First-principles data

AgF6Rb2Sc (space group R-3, rhombohedral), neutral Sc-on-Ag antisite defect, 40-atom cell / mTASK / calculated largest spacing between adjacent energy levels near the Fermi level: 3.664 eV / calculated energy of the lowest unoccupied state relative to the highest occupied state: 0.000 eV
GeRhZr4 (space group I422, tetragonal), Nb substituting for Zr, 1 in 16 / r2SCAN meta-GGA / cell parameter a: 6.581 Å / c: 5.438 Å / average distance from the dopant site to its 15 nearest neighbors: 3.202 Å / ΔV/V (per-atom volumes): -0.989 %
SbTeU (space group P4/nmm, tetragonal) / HSE06 hybrid DFT (remark: doubtful: it includes the strain energy of another functional's geometry) / E_form: -1.11 eV/atom
Ge3Si2Sn (space group P-4m2, tetragonal), neutral Si vacancy (site 2 of 2), 24-atom cell / r2SCAN meta-GGA / average outward displacement of the defect's nearest neighbors: -0.574 Å / greatest distance moved by any host atom: 2.224 Å
C2N5Zr7 (space group C2/m, monoclinic), neutral Zr vacancy (site 4 of 4), 42-atom cell / HSE06 hybrid DFT / density of states N(E) averaged over approximately EF ± 0.4 eV: 0.174 states/eV per atom
Al6As5P (space group Cm, monoclinic), (010) facet, 12.0 Å film / PET-OMAD-S (machine-learned potential) / E_surf: 0.78 J m⁻²
β-arsenic telluride (space group R-3m, rhombohedral), Co substituting for Te (3-fold site), 1 in 21 / r2SCAN+rVV10 / average distance from the dopant site to its 3 nearest neighbors: 2.395 Å / ΔV/V (per-atom volumes): -3.375 %
ordered Hf0.6Ti0.4Se2 (space group P-3m1, trigonal), neutral Se vacancy (site 2 of 5), 45-atom cell, from the pure elements / MACE-MPA-0+D3(BJ) (machine-learned potential) / E_f: 2.09 eV